DFT results

According to PW91, SnSiGe2 [Pm] ((100)-plane biaxial strain: -1.5%) has a density of states within about 0.4 eV of the Fermi energy of 0.061 states/eV per atom.
According to DFT-PBE, CoNi7Si4 [P-3m1] has a density of states within about 0.4 eV of the Fermi energy of 0.576 states/eV per atom.
According to DFT-PBE, HfTi3Si8 [C222] (-1.2% biaxial strain in the (001) plane) has a density of states within about 0.4 eV of the Fermi energy of 0.345 states/eV per atom, a strain energy of 5.920 meV/atom and an average in-plane stress (tensile positive) of -5.331 GPa.
At the LDA (VWN) level, HfZr2NbO8 [P-4m2] (remark: doubtful) shows a density of states within about 0.4 eV of the Fermi energy of 0.252 states/eV per atom.